a free-standing (111) film of 5 cation layers cut from cubic P-43m HfO2, at -1.5% biaxial strain, bare, held to its symmetry | r2SCAN+rVV10 (remark: not checked against measurements; keeps its phase only while its symmetry is held) | separation of cation layers 1 and 2 (layer 1 at the face with positive polarization charge) 2.924 angstrom | separation of cation layers 2 and 3 (layer 1 at the face with positive polarization charge) 2.979 angstrom | separation of cation layers 3 and 4 (layer 1 at the face with positive polarization charge) 2.980 angstrom | separation of cation layers 4 and 5 (layer 1 at the face with positive polarization charge) 2.923 angstrom